Simulation summary

crystal & symmetry & case & method & remark & result \\
\hline
clean Al(111) & - & ordered monolayer of the phosphonic acid C6H2F5O3P (R-PO(OH)2 → RPO3H* + ½ H2, R = pentafluorophenyl), 2.9 × 10¹⁴ molecules/cm², 1 per cell & r²SCAN+rVV10 on rev-vdW-DF2 geometries & not checked against measurements & work function of the surface without the monolayer 4.14 eV \\
cubic gallium arsenide & - & sulfur–silicon complex (S$_{As}$–Si$_{Ga}$), net charge 0 e & DFT-r2SCAN & such values missed their lab check; one k-point can split like atoms by about 0.3 eV & initial-state chemical shift of the As 3d binding energy with respect to the defect-free host, averaged over 3 atoms located 3.4 Å from the center of the defect 0.03 eV; initial-state chemical shift of the As 3d binding energy with respect to the defect-free host, averaged over 2 atoms located 4.0 Å from the center of the defect 0.09 eV; initial-state chemical shift of the As 3d binding energy with respect to the defect-free host, averaged over 3 atoms located 4.8 Å from the center of the defect -0.03 eV \\
subsurface interstitial F under the Pd(111) surface & - & the most weakly bound atom of an adsorbed layer of 10.1 F atoms/nm² (6 per cell), with the others left on the surface, most stable site 2.15 to 4.3 Å deep & rev-vdW-DF2 & this method missed its lab check on pure metals; metastable, as a structure with a displaced host atom lies over 1 eV lower; reference state: metastable, as a structure with a displaced host atom lies lower & energy with respect to surface-adsorbed F 2.39 eV \\
Cd-doped wurtzite ZnS with Cd on 33.3% of cation sites & - & zero stress, one Zn$_{32}$Cd$_{16}$S$_{48}$ special quasirandom structure (SQS) & r²SCAN+rVV10 & - & density ρ 4.451 g/cm^3; effective IR-active phonon frequency for E ⊥ c 261 cm^-1; effective polar phonon frequency along c 257 cm^-1 \\
hexagonal Al$_3$Ir & P6$_3$/mmc & rearranged defect that started as C on the Ir site & LAK + defect scattering theory & not checked against measurements; the lattice has imaginary phonons in one or more functionals; may not be converged with the cell's size; a host atom left its site as it relaxed; may depend on the cell's size & Δρ$_0$,avg/c in the dilute limit 102 μΩ cm per at.% \\
orthorhombic iridium monosilicide & Pnma & interstitial argon (Ar$_{i}$) diffusion, on the way Ar takes a site of Si and pushes that atom out, at the highest saddle for diffusion within the (001) plane, Ar next to 3 Ir and 3 Si, host Ir/Si displaced off the lattice sites & DFT-r2SCAN & - & ħω of Ar (softer of two modes perpendicular to the path, fixed host) 24 meV; ħω of Ar (stiffer of two modes perpendicular to the path, fixed host) 44 meV \\
ZB ZnO containing 4.17% cobalt (cation basis) & - & zero stress, one Zn$_{46}$Co$_2$O$_{48}$ special quasirandom structure (SQS) & r²SCAN+rVV10 & - & mean q$_B$(Zn) 1.28 e; mean q$_B$(Co) 1.28 e; mean q$_B$(O) -1.28 e \\
β-gallium oxide & C2/m & hafnium–lithium complex (Hf$_{Ga}$–Li$_{Ga}$), charge +1, spin 1, on the Ga site with 4 O at a mean 1.84 Å and the Ga site with 6 O at a mean 2.00 Å, about C1 symmetry, nucleus: Ga with 4 O at 1.82 to 1.89 Å, 3.55 Å from the atom with the most spin & DFT-HSE06 & the isotropic part lacks core polarization & ⁶⁹Ga principal hyperfine coupling constant (smallest in magnitude) -39.2 MHz; ⁶⁹Ga principal hyperfine coupling constant (second largest in magnitude) -40.8 MHz; principal value of A(⁶⁹Ga) with the greatest magnitude -41.7 MHz \\
clean Ir(111) & - & ordered monolayer of the carboxylic acid C8H8O2 (R-COOH → RCOO* + ½ H2, R = benzyl), 5.24 × 10¹⁴ molecules/cm², 2 per cell & optB88-vdW on rev-vdW-DF2 geometries & not checked against measurements; noisy by about 0.05 eV & work function of the surface without the monolayer 5.77 eV \\
the reaction HCOOH* → HCO* + OH* on Mo(110) precovered with 2.9 (CH3)3CN per nm² & - & 1.75 nm² cell & harmonic transition-state theory on RPBE//rev-vdW-DF2 & the reactant is unbound in this method, so this means little & decadic logarithm of the forward rate coefficient in s⁻¹ at 200 °C 9.6; decadic logarithm of the forward rate coefficient in s⁻¹ at 300 °C 10.2; decadic logarithm of the forward rate coefficient in s⁻¹ at 400 °C 10.7 \\
OH-terminated α-cristobalite SiO$_2$(101) (4.9 single silanols/nm²) & - & etch step (*CH2)2(*O)SiF + HF(g) + NH3(g) → (*CH2)(*O)SiF2 + *CH3 + NH3(g) (HF breaking the Si-C back bond, with NH3 as the proton's relay; CH2 in place of two of the site's O neighbours), lateral cell area of 1.63 nm² & ωB97M-V//r²SCAN+rVV10 & r2SCAN+rVV10 missed its lab check on barriers; a higher saddle may lie on the way; the saddle covers only a later part of the step & activation energy from the adsorbed state 1.96 eV; TS energy relative to separated reactants 0.57 eV \\
amorphous Ga-Zn oxide (Ga:Zn = 2:1) & - & O atom (neighbours Ga at 1.79 Å (which has 4 O), Ga at 1.88 Å (4 O), Zn at 1.94 Å (4 O)), defect-free, quenched sample 8, 1 eV broadening, energy scale calibrated to ZnO's measured peak & r²SCAN with half a core hole & not checked against measurements; a learned potential made the glass & O K-edge absorption cross section at the 1st of 2 peaks 1.47 Mb; maximum cross-section σ$_{max}$ of O K-edge absorption peak 2 of 2 0.99 Mb \\